Calculated properties

formula  system  theory  remark  A_iso(⁶⁹Ga) [MHz]  smallest-magnitude principal value of the ⁶⁹Ga hyperfine tensor [MHz]  principal ⁶⁹Ga hyperfine coupling constant of intermediate magnitude [MHz]  ⁶⁹Ga hyperfine tensor eigenvalue of greatest magnitude [MHz]
amorphous InGaZnO4 (cooled at 270 K/ps)  Ga atom (neighbours O at 1.83, 1.83 and 1.88 Å; nearest metal Zn at 2.83 Å; 1.61 Å from the defect) with the most spin in its sphere at an O vacancy (charge +1; the missing O was bonded to 1 In, 1 Ga and 2 Zn; nearest metals Ga at 1.6 Å, Zn at 2.1 Å, In at 2.3 Å, Zn at 2.7 Å and Ga at 3.4 Å)  LAK on r²SCAN geometries  not checked against measurements; a learned potential made the glass; the structure isn't a minimum in HSE06; the isotropic part lacks core polarization; this form is never the stable one in HSE06  1733  1661  1663  1875